First-principles data

compound  symmetry  method  ΔHf [eV atom⁻¹]
Na3Cr4F12  R-3  r²SCAN+U  -2.86
HfZrTiNiPd3As4  Pm  r2SCAN  -0.83
ZnIn2SnCl6  P1  r²SCAN+rVV10  -1.16
Nb6MoPt  I4/mmm  r2SCAN  -0.21
KHg2MnBr8  P-1  r²SCAN+U+rVV10  -0.87
CaPt3Ge2  P6/mmm  r2SCAN  -0.69
Ba2NiGa7  P-4m2  r2SCAN  -0.43
CoRh4Al5  P4/mmm  r2SCAN  -1.04
Np2O(PO4)2  Cmce  r²SCAN+U  -3.08
Mg2NiPt9  P4/mmm  r2SCAN  -0.45
C5H6O4S3  C2/c  r²SCAN+rVV10  -0.49
TaMo4Si3  I4/mcm  r2SCAN  -0.41